Within r²SCAN, Ba2 Nb5 O9 in P4/mmm, No. 123 is found to have a formation energy per atom of -2.82 eV per atom.
Ca4 Hf1 P2 Se3 in R-3m, No. 166 was studied in r2SCAN+rVV10, where its formation energy per atom equals -1.95 eV per atom.
Bi24 Pb3 S4 Se12 Te12 Th1 in Cm, No. 8 was studied in r²SCAN, where its formation energy per atom equals -0.39 eV per atom.
Within r²SCAN, RbTl3V2O7 in P3m1 is found to have a formation energy per atom of -2.04 eV per atom.
Within r2SCAN+rVV10, Al2 Cr2 Te5 in P6_3/mmc, No. 194 is found to have a formation energy per atom of -0.43 eV per atom.
Within r2SCAN+rVV10, Al2 Ge2 Sr1 Te3 Y2 in R3m, No. 160 is found to have a formation energy per atom of -1.05 eV per atom.
Within r²SCAN, Br4 Li2 Sr1 in P-1, No. 2 is found to have a formation energy per atom of -2.01 eV per atom.
Al1 In1 Se2 in I4/mcm, No. 140 was studied in r2SCAN+rVV10, where its formation energy per atom equals -0.83 eV per atom.
Al2 Ir2 Pt1 Sb1 Ta3 in I-4m2, No. 119 was studied in r2SCANh, where its formation energy per atom equals -0.81 eV per atom.
Cr1 La4 O12 Ru2 Ti1 in P2_1/c, No. 14 was studied in r²SCAN, where its formation energy per atom equals -2.92 eV per atom.
Cl1 Ho1 Se1 in Pmmn, No. 59 was studied in rev-vdW-DF2, where its formation energy per atom equals -2.15 eV per atom.
Within r²SCAN, Bi1 Ge1 Ta5 W17 in I4mm, No. 107 is found to have a formation energy per atom of -0.03 eV per atom.